First-principles data

Crystal  System  Theory  Remark  Initial-state In 1s core-level binding energy shift relative to the In average in the defect-free film [eV]  Initial-state In 1s core-level shift (CLS) from the same atom's binding energy in the pristine structure [eV]
amorphous InGaZnO4 of low density (4.75 g/cm³)  In atom (bonded to 4 O; 3.83 Å from the defect) at an O vacancy holding one H (charge +1; as H on metal; the missing O was bonded to 3 In; nearest metals In at 2.0 Å, In at 2.2 Å, In at 2.3 Å, Ga at 3.2 Å and Zn at 3.6 Å)  DFT-r2SCAN  not checked against measurements; a learned potential made the glass; without the cell's charged background, about 0.2 eV higher per unit of positive charge; with the core hole its sign may differ  0.51  0.15
a-InGaZnO (In:Ga:Zn = 4:2:3)  In atom (bonded to 4 O; to 5 O without the defect; 2.43 Å from the defect) at an O vacancy (charge +2; the missing O was bonded to 2 In, 1 Ga and 1 Zn; nearest metals Ga at 2.1 Å, In at 2.4 Å, In at 2.5 Å, Zn at 2.7 Å and In at 3.0 Å)  DFT-r2SCAN  not checked against measurements; a learned potential made the glass; without the cell's charged background, about 0.2 eV higher per unit of positive charge; with the core hole its sign may differ  0.66  0.47
amorphous In$_2$O$_3$  In atom (neighbours O at 2.13, 2.15, 2.16 and 2.17 Å; H at 1.89 Å; nearest metal In at 3.25 Å; 1.89 Å from the defect) at an O vacancy holding two H (charge 0; as two H on metals; the missing O was bonded to 4 In; nearest metals In at 2.1 Å, In at 2.4 Å, In at 2.7 Å, In at 2.8 Å and In at 3.5 Å)  DFT-r2SCAN  not checked against measurements; a learned potential made the glass; includes a lasting rearrangement of the glass; with the core hole its sign may differ  0.75  0.58
a-InGaZnO (In:Ga:Zn = 3:1:1)  In atom (neighbours O at 2.10, 2.13, 2.15, 2.17 and 2.44 Å; nearest metal Zn at 2.90 Å; 2.28 Å from the defect) at an O vacancy (charge +2; the missing O was bonded to 4 In; nearest metals In at 2.3 Å, In at 2.4 Å, In at 2.5 Å, In at 2.6 Å and In at 3.6 Å)  DFT-r2SCAN  not checked against measurements; a learned potential made the glass; without the cell's charged background, about 0.2 eV higher per unit of positive charge; with the core hole its sign may differ  0.91  0.79
a-InGaZnO (In:Ga:Zn = 10:1:1)  In atom (bonded to 6 O; 3.79 Å from the defect) at an O vacancy holding one H (charge -1; as H on metal; the missing O was bonded to 3 In; nearest metals In at 2.1 Å, In at 2.2 Å, In at 2.3 Å, In at 2.6 Å and In at 3.6 Å)  DFT-r2SCAN  not checked against measurements; a learned potential made the glass; it may ionize in a larger cell; metals trap two of the electrons, and in HSE06 such forms are almost never as stable as charge +1; without the cell's charged background, about 0.2 eV higher per unit of positive charge; with the core hole its sign may differ  0.26  -0.21